PBEsol on r2SCAN geometries gives Ni diffusing by the vacancy mechanism in Si₂Ti [Fddd, orthorhombic] (Si-site substitutional–vacancy pair, vacancy also on the Si site, a shortest and c longest axis) (remark: not checked against measurements) a vacancy–solute binding energy, positive for attraction of 0.42 eV.

r2SCAN+rVV10 gives the reaction (O)2Hf(NEtMe)2* + H2O → (O)2Hf(NEtMe)(OH)* + HNEtMe (co-reactant's ligand exchange; following O-H* + Hf(NEtMe)4 → O-Hf(NEtMe)3* + HNEtMe and then O-H* + O-Hf(NEtMe)3* → (O)2Hf(NEtMe)2* + HNEtMe; the grafted Hf is bonded to two O of the surface) on amorphous SiO₂ with an areal OH density of 4.1 groups/nm² (1.45 nm² slab cell) (remark: one patch of a glass that a learned potential made; the reference surface relaxed to a lower form) a ZPE shift of the forward reaction barrier, from the adsorbed state of -0.10 eV, a ZPE(TS) − ZPE(separated reactants) of 0.02 eV, a ΔE_ZPE of adsorption, prior to reaction of 0.12 eV and a zero-point vibrational energy (ZPVE) correction to the reaction energy between separated reactants and separated products of 0.08 eV.

r²SCAN gives a Zn atom (bonded to 4 O; 2.96 Å from the defect) at interstitial H (charge -1; as H on metal; nearest metals Ga at 1.5 Å, Ga at 2.8 Å, Zn at 3.0 Å, Ga at 3.1 Å and Zn at 3.7 Å) in a-InGaZnO₄ at a low density of 5.24 g/cm³ (remark: not checked against measurements; a learned potential made the glass; usually not the lowest form at this charge; without the cell's charged background, about 0.2 eV higher per unit of positive charge; with the core hole its sign may differ) a ΔEB(Zn 1s, initial state) with respect to the pristine-film Zn average of -0.03 eV and an initial-state Zn 1s core-level binding energy shift relative to the same atom in the defect-free structure of 0.18 eV.

rev-vdW-DF2 predicts that CH₄ adsorbed on the Al-terminated (110) surface of γ-TiAl has a ΔE_ZPE,ads of 0.02 eV, a q_Bader(ads) of -0.03 e, a work function change upon adsorption at one adsorbate per 1.37 nm² of -0.02 eV and a top harmonic vibrational frequency of the adsorbed species of 3054 cm-1.

GGA-PBEsol predicts that wurtzite GaN with Y on 8.33% of the cation sites ((0001) film at -2% biaxial strain, one quasi-random Ga44Y4N48 cell, single domain) (remark: the same calculation in r2SCAN+rVV10 missed its lab check) has a piezoelectric charge constant d33,f of a clamped film, perpendicular to the film plane of 2.10 pm/V.

HSE06 ΔSCF on r2SCAN+rVV10 geometries predicts that a Cl atom (in Cl5Si2; bonded to Si, and to Al of the surface; Cl-Si 2.39 Å, Cl-surface Al 2.39 Å) of reacted Si2Cl6 (split into Cl5Si2 (on Al and O) and Cl (on Al)) on bare α-Al2O3(0001) (coverage 0.73 per nm²) (remark: not checked against measurements; other products may be lower) has a Cl 2p3/2 core-level shift (CLS) from the line of Cl bound to Si in gas-phase Si₂Cl₆ of -2.70 eV.

r²SCAN predicts that an O atom (bonded to 3 Ga; 2.91 Å from the defect) at interstitial H (charge +1; as a hydroxyl; nearest metals Ga at 2.4 Å, Zn at 2.4 Å, Ga at 2.6 Å, Ga at 3.1 Å and Ga at 3.2 Å) in amorphous Ga-Zn oxide (Ga:Zn = 5:1) (remark: not checked against measurements; a learned potential made the glass; without the cell's charged background, about 0.2 eV higher per unit of positive charge; with the core hole its sign may differ) has a ΔEB(O 1s, initial state) with respect to the pristine-film O average of 0.30 eV and an initial-state O 1s core-level binding energy shift relative to the same atom in the defect-free structure of 0.87 eV.

rev-vdW-DF2 predicts that the fragmentation of adsorbed SiH₃SiHSiH₃ into SiH₃SiH and SiH₃ adspecies on Si-terminated NbSi₂(101̄2) has a breaking Si–Si bond length in the transition state of 2.77 Å, an abs(ν_imag) at the TS, rigid slab of 54 cm-1, a net Bader charge on the adsorbate in the activated complex of -0.50 e and a ZPVE correction to the forward barrier height of 0.03 eV.

RPBE//rev-vdW-DF2 predicts that Cl atom transfer from adsorbed SiCl₃ to the Si-terminated (112) surface of tetragonal MoSi₂, leaving SiCl₂* has a reaction barrier measured from the adsorbed reactant of 0.61 eV.

rev-vdW-DF2 gives EtCOOH adsorbed on Mo(110), with half a layer of O in threefold hollows (2×1) (coverage 0.89 per nm², intact) (remark: not checked against measurements) an E_ads (negative for stable adsorption) of -1.35 eV.

B2GP-PLYP-D3(BJ)//ωB97X-D3(BJ) gives the gas-phase ion-pair formation e⁻ + WO2Cl2 → WO2Cl⁺ + Cl⁻ + e⁻ (remark: not checked against measurements) an Eth (thermochemical, 0 K) of 10.48 eV.

PBE0-D3(BJ) predicts that gaseous TiH(NMe2)3 has a molecular dipole moment of 1.99 D, a HOMO level of -6.28 eV, a calculated HOMO-LUMO separation of 5.75 eV, a zero-point energy (ZPE) of 659.5 kJ/mol, a S°(298 K) of 513 J/(mol K) and a harmonic wavenumber of the strongest infrared band of 2977 cm-1.